PET-OMat-S (machine-learned potential) run on hexagonal SrAuCu4 (space group P-6m2, #187) finished: second-order elastic constant C44 = 35.59 GPa, Poisson's ratio (Hill) = 0.336, longitudinal wave speed cL in a polycrystal = 3.804 km s⁻¹, polycrystalline shear wave velocity = 1.892 km s⁻¹, elastic Debye temperature θD = 244.2 K
SevenNet-l3i5 (machine-learned potential) run on tetragonal CaPb2Te3 (space group I4/mmm, #139) finished: second-order elastic constant C44 = 11.11 GPa, Poisson's ratio (Hill) = 0.263, longitudinal wave speed cL in a polycrystal = 2.991 km s⁻¹, polycrystalline shear wave velocity = 1.697 km s⁻¹, elastic Debye temperature θD = 172.0 K
PET-OMat-S (machine-learned potential) run on tetragonal Ag12Bi3Sn (space group P4/mmm, #123) finished: second-order elastic constant C44 = 21.91 GPa, Poisson's ratio (Hill) = 0.371, longitudinal wave speed cL in a polycrystal = 3.022 km s⁻¹, polycrystalline shear wave velocity = 1.366 km s⁻¹, elastic Debye temperature θD = 167.5 K
PET-OMat-S (machine-learned potential) run on Y4InTe2S (space group I4/mmm) finished: second-order elastic constant C44 = 16.07 GPa, Poisson's ratio (Hill) = 0.295, longitudinal wave speed cL in a polycrystal = 4.252 km s⁻¹, polycrystalline shear wave velocity = 2.292 km s⁻¹, elastic Debye temperature θD = 251.9 K
PET-OMAD-S (machine-learned potential) run on tetragonal MoRh8 (space group I4/mmm, #139) finished: second-order elastic constant C44 = 202.4 GPa, Poisson's ratio (Hill) = 0.246, longitudinal wave speed cL in a polycrystal = 6.351 km s⁻¹, polycrystalline shear wave velocity = 3.685 km s⁻¹, elastic Debye temperature θD = 509.6 K
MACE-MPA-0 (machine-learned potential) run on rhombohedral Sc4Co2NiZn (space group R-3m, #166) finished: second-order elastic constant C44 = 52.07 GPa, Poisson's ratio (Hill) = 0.306, longitudinal wave speed cL in a polycrystal = 5.549 km s⁻¹, polycrystalline shear wave velocity = 2.936 km s⁻¹, elastic Debye temperature θD = 386.5 K
MACE-MPA-0 (machine-learned potential) run on tetragonal Ti8AgAuIn6 (space group I4/mmm, #139) finished: second-order elastic constant C44 = 75.24 GPa, Poisson's ratio (Hill) = 0.295, longitudinal wave speed cL in a polycrystal = 4.578 km s⁻¹, polycrystalline shear wave velocity = 2.470 km s⁻¹, elastic Debye temperature θD = 309.8 K
MACE-MPA-0 (machine-learned potential) run on rhombohedral Cu2In2SnSb (space group R3m, #160) finished: second-order elastic constant C44 = 16.03 GPa, Poisson's ratio (Hill) = 0.387, longitudinal wave speed cL in a polycrystal = 3.178 km s⁻¹, polycrystalline shear wave velocity = 1.363 km s⁻¹, elastic Debye temperature θD = 161.3 K
PET-OMat-S (machine-learned potential) run on FeCoPt4Ni4 (space group P4mm) finished: second-order elastic constant C44 = 108.8 GPa, Poisson's ratio (Hill) = 0.317, longitudinal wave speed cL in a polycrystal = 4.571 km s⁻¹, polycrystalline shear wave velocity = 2.364 km s⁻¹, elastic Debye temperature θD = 335.3 K
SevenNet-l3i5 (machine-learned potential) run on hexagonal Zr6NiGe2 (space group P-62m, #189) finished: second-order elastic constant C44 = 45.78 GPa, Poisson's ratio (Hill) = 0.365, longitudinal wave speed cL in a polycrystal = 4.974 km s⁻¹, polycrystalline shear wave velocity = 2.293 km s⁻¹, elastic Debye temperature θD = 283.6 K
PET-MAD-S 1.6 (machine-learned potential) run on tetragonal Tl3BiTe4 (space group I4/mmm, #139) finished: second-order elastic constant C44 = 7.64 GPa, Poisson's ratio (Hill) = 0.341, longitudinal wave speed cL in a polycrystal = 2.529 km s⁻¹, polycrystalline shear wave velocity = 1.242 km s⁻¹, elastic Debye temperature θD = 128.4 K
DFT (PBEsol) run on cubic ordered Mg0.25Zn0.75Se (space group P-43m, #215) finished: second-order elastic constant C44 = 32.87 GPa, Poisson's ratio (Hill) = 0.326, longitudinal wave speed cL in a polycrystal = 4.397 km s⁻¹, polycrystalline shear wave velocity = 2.235 km s⁻¹, elastic Debye temperature θD = 261.0 K
PET-OMat-S (machine-learned potential) run on tetragonal K2LaReN4 (space group I-4, #82) (remark: doubtful: it relaxed to a cell whose proportions differ from the given one's by over 8%) finished: second-order elastic constant C44 = 18.57 GPa, Poisson's ratio (Hill) = 0.350, longitudinal wave speed cL in a polycrystal = 3.635 km s⁻¹, polycrystalline shear wave velocity = 1.746 km s⁻¹, elastic Debye temperature θD = 211.2 K
PET-OMAD-S (machine-learned potential) run on tetragonal IrRh6Zn (space group P4/mmm, #123) finished: second-order elastic constant C44 = 168.4 GPa, Poisson's ratio (Hill) = 0.256, longitudinal wave speed cL in a polycrystal = 5.808 km s⁻¹, polycrystalline shear wave velocity = 3.327 km s⁻¹, elastic Debye temperature θD = 461.8 K
PET-MAD-S 1.6 (machine-learned potential) run on tetragonal PbHgS2 (space group P4/mmm, #123) finished: second-order elastic constant C44 = 18.79 GPa, Poisson's ratio (Hill) = 0.324, longitudinal wave speed cL in a polycrystal = 3.405 km s⁻¹, polycrystalline shear wave velocity = 1.739 km s⁻¹, elastic Debye temperature θD = 200.9 K
DFT (PBEsol) run on ScRuCuSn (space group F-43m) finished: second-order elastic constant C44 = 68.26 GPa, Poisson's ratio (Hill) = 0.378, longitudinal wave speed cL in a polycrystal = 4.848 km s⁻¹, polycrystalline shear wave velocity = 2.144 km s⁻¹, elastic Debye temperature θD = 285.9 K
DFT (PBEsol) run on cubic NbRuCo4 (space group F-43m, #216) finished: second-order elastic constant C44 = 114.2 GPa, maximum local spin moment = 1.342 μB, E_MCA (positive: easy axis, negative: easy plane) = 0.000 meV/atom, K_MCA (> 0 for an easy axis) = 0.000 MJ/m³, orbital moment of the most magnetic element = 0.066 μB, Poisson's ratio (Hill) = 0.303
PET-OMat-S (machine-learned potential) run on tetragonal Nb4Ru3PtSi8 (space group I-42m, #121) finished: second-order elastic constant C44 = 104.4 GPa, Poisson's ratio (Hill) = 0.249, longitudinal wave speed cL in a polycrystal = 6.193 km s⁻¹, polycrystalline shear wave velocity = 3.580 km s⁻¹, elastic Debye temperature θD = 476.5 K
PET-OMat-S (machine-learned potential) run on Nb5Al2C2N (space group R-3m) finished: second-order elastic constant C44 = 138.7 GPa, Poisson's ratio (Hill) = 0.257, longitudinal wave speed cL in a polycrystal = 7.014 km s⁻¹, polycrystalline shear wave velocity = 4.010 km s⁻¹, elastic Debye temperature θD = 550.0 K
PET-OMat-S (machine-learned potential) run on Ba5Mn5O13 (space group P4/m) finished: second-order elastic constant C44 = 75.14 GPa, Poisson's ratio (Hill) = 0.259, longitudinal wave speed cL in a polycrystal = 5.484 km s⁻¹, polycrystalline shear wave velocity = 3.128 km s⁻¹, elastic Debye temperature θD = 425.0 K
MACE-MPA-0 (machine-learned potential) run on tetragonal CaAuLi3 (space group I4mm, #107) finished: second-order elastic constant C44 = 10.13 GPa, Poisson's ratio (Hill) = 0.296, longitudinal wave speed cL in a polycrystal = 3.029 km s⁻¹, polycrystalline shear wave velocity = 1.629 km s⁻¹, elastic Debye temperature θD = 190.5 K
PET-OMat-S (machine-learned potential) run on V2RhPt (space group P4/mmm) finished: second-order elastic constant C44 = 142.9 GPa, Poisson's ratio (Hill) = 0.285, longitudinal wave speed cL in a polycrystal = 5.621 km s⁻¹, polycrystalline shear wave velocity = 3.085 km s⁻¹, elastic Debye temperature θD = 425.0 K
MACE-MPA-0 (machine-learned potential) run on InGaS3 (space group P63/mmc) finished: second-order elastic constant C44 = 33.16 GPa, Poisson's ratio (Hill) = 0.343, longitudinal wave speed cL in a polycrystal = 5.170 km s⁻¹, polycrystalline shear wave velocity = 2.527 km s⁻¹, elastic Debye temperature θD = 303.9 K
PET-OMat-S (machine-learned potential) run on tetragonal NiIrCu6 (space group P4/mmm, #123) finished: second-order elastic constant C44 = 96.64 GPa, Poisson's ratio (Hill) = 0.363, longitudinal wave speed cL in a polycrystal = 4.718 km s⁻¹, polycrystalline shear wave velocity = 2.190 km s⁻¹, elastic Debye temperature θD = 320.0 K